First-principles data

We ran PBEsol on NiPd (space group P-3m1) and found that its mass per unit volume is 10.76 g/cm³, its mean nearest-neighbour distance is 2.499 angstrom, its length of lattice vector a is 2.646 angstrom, its lattice constant c is 8.402 angstrom and its mean distance between the palladium site and the 12 closest atoms is 2.673 angstrom.
When NaIO2Cl2 (space group Cmcm) is calculated with PBEsol, the mass per unit volume is 3.261 g/cm³, the mean nearest-neighbour distance is 2.144 angstrom, the length of lattice vector a is 9.034 angstrom, the unit cell dimension b is 7.490 angstrom, the lattice constant c is 7.610 angstrom and the average Cl-site bond length (first coordination sphere) is 2.546 angstrom.
We ran PBEsol on WAs (space group P6_3mc) and found that its mass per unit volume is 12.75 g/cm³, its mean nearest-neighbour distance is 2.531 angstrom, its length of lattice vector a is 2.975 angstrom, its lattice constant c is 8.797 angstrom and its mean distance between the arsenic site and the 4 closest atoms is 2.536 angstrom.
We ran PBEsol on Zn3HgTe4 (space group P6_3mc) and found that its mass per unit volume is 6.403 g/cm³, its mean nearest-neighbour distance is 2.651 angstrom, its length of lattice vector a is 8.705 angstrom, its lattice constant c is 7.170 angstrom and its mean distance between the mercury site and the 4 closest atoms is 2.798 angstrom.